Computed values

PET-OMat-S (machine-learned potential) predicts that trigonal Ni$_{3}$Ir$_{2}$Co$_{5}$ in P3m1 has a bulk modulus of 210 GPa.
PBEsol gives In4Ga2Sb3As3 in P-4m2 a bulk modulus of 51 GPa.
In experiments on MgF2 (P42/mnm), the bulk modulus is 101.9 GPa (adiabatic). PBEsol predicts that fluorite-type MgF2 in Fm-3m has a bulk modulus of 114 GPa.
SevenNet-l3i5 (machine-learned potential) predicts that tetragonal Er$_{2}$CuO$_{4}$ in I4/mmm has a bulk modulus of 158 GPa.
PBEsol predicts that tetragonal W$_{3}$Ir$_{2}$Ni in P4/mmm has a bulk modulus of 333 GPa.
r2SCAN predicts that MnFe3PdPt5 in Pmm2 (remark: not the ground state) has a bulk modulus of 206 GPa.
Experiment gives CuMoO4 (P-1) a bulk modulus of 62 GPa (α, powder, third-order Birch-Murnaghan fit, B0' = 5.1, high-pressure XRD). r2SCAN gives CuMoO$_{4}$-III (remark: not the ground state) a bulk modulus of 106 GPa.
PBEsol gives cubic AgZn$_{5}$ in F$\bar{4}$3m a bulk modulus of 100 GPa.
PBEsol predicts that tetragonal NaCaIrH$_{6}$ in P4$_{2}$/mmc has a bulk modulus of 46 GPa.
r2SCAN predicts that trigonal V$_{2}$Cr$_{4}$C$_{3}$N$_{3}$ in P3m1 has a bulk modulus of 355 GPa.
PBEsol gives Rb4HClBr2 in P2/m a bulk modulus of 14 GPa.
PET-OMAD-S (machine-learned potential) predicts that rhombohedral Nb$_{2}$W$_{3}$ in R$\bar{3}$m has a bulk modulus of 233 GPa.
r2SCAN predicts that Pt3Ni3Mg2 in Pmmm (on the lattice of Pt3Ni3Zn2) has a bulk modulus of 209 GPa.
rVV10 predicts that C6H8F4Hg2N2 in P-1 has a bulk modulus of 28 GPa.
HSE06 gives rhombohedral Li$_{2}$SiSeO$_{6}$ in R3 a bulk modulus of 106 GPa.
HSE06+D3 gives rhombohedral MgSc$_{2}$S$_{4}$ in R$\bar{3}$m a bulk modulus of 31 GPa.